{"compound": "Cu5Si", "space_group": "P-62m", "system": "neutral Si vacancy, 36-atom cell", "method": "HISS", "density of states within about 0.4 eV of the Fermi level [states/eV per atom]": 0.219}
{"compound": "Sn3AlZn4Ba2", "space_group": "No. 115", "method": "MS-PBEl", "remark": "doubtful", "density of states within about 0.4 eV of the Fermi level [states/eV per atom]": 0.272}
{"compound": "Ag4ScY", "space_group": "No. 65", "method": "SG4", "density of states within about 0.4 eV of the Fermi level [states/eV per atom]": 0.428}
{"compound": "Nb9TaZr", "space_group": "No. 8", "method": "DFT-LDA", "density of states within about 0.4 eV of the Fermi level [states/eV per atom]": 1.400, "energy of mixing from Ta2Nb9 and Zr2Nb9 in the C2/m structure [meV/atom]": 6.484}
{"compound": "tistarite (titanium(III) oxide)", "system": "point defect Cr(Ti), 25% Cr substitution", "method": "PBEsol+SOC", "density of states within about 0.4 eV of the Fermi level [states/eV per atom]": 0.546, "net spin moment of the cell [μB]": 2.346, "largest spin moment on one atom [μB]": 2.456, "largest orbital moment on one atom, in size [μB]": 0.033}
{"compound": "NbZr2Hf2N5", "space_group": "No. 5", "system": "point defect Na(Zr) (site 1 of 2), site fraction 1/6", "method": "r2SCAN+SOC", "density of states within about 0.4 eV of the Fermi level [states/eV per atom]": 0.268}
{"compound": "NbWCrN3", "space_group": "Cm", "system": "neutral Cr-on-Nb antisite, 24-atom cell", "method": "HSE06 hybrid DFT", "density of states within about 0.4 eV of the Fermi level [states/eV per atom]": 0.060, "spin polarisation near the Fermi level [%]": 24.91, "net spin moment of the cell [μB]": 1.192, "largest spin moment on one atom [μB]": 3.011}
{"compound": "zirconium triselenide", "system": "point defect Sb(Se) (3-fold site) in a sheet, 16.7% Sb substitution", "method": "DFT (PBEsol)", "remark": "doubtful: the cells may differ in a second way, such as a distortion that only some of them made, so their differences needn't come from the stated change", "density of states within about 0.4 eV of the Fermi level [states/eV per atom]": 0.317}
{"compound": "Ir5La2B4", "space_group": "No. 69", "system": "point defect V(B)^×, supercell of 33 atoms", "method": "HSEsol", "density of states within about 0.4 eV of the Fermi level [states/eV per atom]": 0.146}
{"compound": "Al6AgCu2Co6", "space_group": "No. 69", "method": "DFT (PBEsol)", "density of states within about 0.4 eV of the Fermi level [states/eV per atom]": 0.733, "spin polarisation near the Fermi level [%]": -49.38, "largest spin moment on one atom [μB]": 1.197, "energy of mixing from Co2CuAl2 and Co2AgAl2 in the I4/mmm structure [meV/atom]": 14.37}
{"compound": "SnHfS2Te2", "space_group": "No. 164", "system": "point defect V(Sn)^×, supercell of 24 atoms", "method": "HSE06+D3(BJ)", "density of states within about 0.4 eV of the Fermi level [states/eV per atom]": 0.194}
{"compound": "Ni2YbAsP", "space_group": "No. 42", "method": "DFT-LDA", "density of states within about 0.4 eV of the Fermi level [states/eV per atom]": 0.554}